## SnGe₃C₂ (P3m1), (0001) biaxial strain, ε = -1.6%
PET-OMAD-S (machine-learned potential) results
energy difference ΔE with respect to the unstrained lattice: 5.810 meV atom⁻¹
half-trace of the in-plane stress tensor (compression negative): -3.558 GPa

## SnHgAgCuSe₂Te₂ (C2), (010) biaxial strain, ε = +1.6%
PET-OMat-S (machine-learned potential) results
energy difference ΔE with respect to the unstrained lattice: 1.936 meV atom⁻¹
half-trace of the in-plane stress tensor (compression negative): 0.637 GPa